r²SCAN run on rhombohedral Ti2NbMo3N6 [R3], zirconium on the titanium site (site 1 of 2), 1 out of 8 finished: lattice constant a = 4.978 Å, lattice constant c = 16.94 Å, mean distance from the doped site to its 6 nearest neighbours = 2.228 Å, change in volume per atom = 1.126 %
HISS run on tetragonal Fe5Co3PdNi [P4mm] finished: calculated band gap = 0.00 eV
GGA-PBEsol run on Si3C [Cmcm] finished: density of states within about 0.2 eV of the Fermi level = 0.192 states/eV per atom
rev-vdW-DF2 run on MgInAl [I4mm], neutral Mg-on-Al antisite, 27-atom cell, from the pure elements (remark: doubtful: it includes the strain energy of another functional's geometry) finished: formation energy = -0.27 eV
GGA-PBEsol run on tetragonal PdNiGe [P4/nmm], molybdenum on the palladium site, dopant: Mo, 25% finished: density of states within about 0.4 eV of the Fermi level = 0.630 states/eV per atom
HISS run on trigonal Y2CuAl3 [P3m1], (11-20) slab, 6.6 Å thick film (remark: doubtful: it includes the strain energy of another functional's geometry) finished: surface energy = 1.39 J/m²
TASK run on triclinic TaTe4I [P-1], two-dimensional structure, 2 ML finished: electron affinity = 4.35 eV
GGA-PBEsol run on hexagonal Zr3Co2PdAl3 [P-62m], (10-10) slab, 18.0 Å thick film finished: surface energy = 2.32 J/m²
r2SCAN+SOC run on tetragonal NbW5Mo4 [P4/mmm], (110) slab, 8.9 Å thick film finished: work function = 4.73 eV
rev-vdW-DF2 run on monoclinic TiSiNbGe3 [C2] finished: density of states within about 0.4 eV of the Fermi level = 0.346 states/eV per atom
GGA-PBEsol run on monoclinic Mo5Ag [P2/m], (100) slab, 5.3 Å thick film finished: surface energy = 2.80 J/m²
GGA-PBEsol run on rock-salt HfN [Fm-3m] finished: density of states within about 0.4 eV of the Fermi level = 0.288 states/eV per atom
r²SCAN run on orthorhombic ZrTiGeSi3 [C2221], neutral zirconium antisite on the silicon site (14-fold site), supercell of 36 atoms (remark: doubtful: the result may have an error that comes from the set-up or the analysis) finished: mean outward shift of the defect site's first shell of neighbours = 0.033 Å
HSE run on orthorhombic La4RuIr [Cmmm], (100) slab, 14.1 Å thick film finished: calculated band gap = 0.00 eV
GGA-PBEsol run on trigonal Hf6SiBi2 [P31m], neutral hafnium monovacancy (11-fold site), supercell of 27 atoms finished: density of states within about 0.4 eV of the Fermi level = 0.472 states/eV per atom
DFT-LDA run on hexagonal Sr5CaSe6 [P-62m] (remark: doubtful: it includes the strain energy of another functional's geometry) finished: energy of mixing from CaSe and SrSe in the P63/mmc structure = 6.507 meV/atom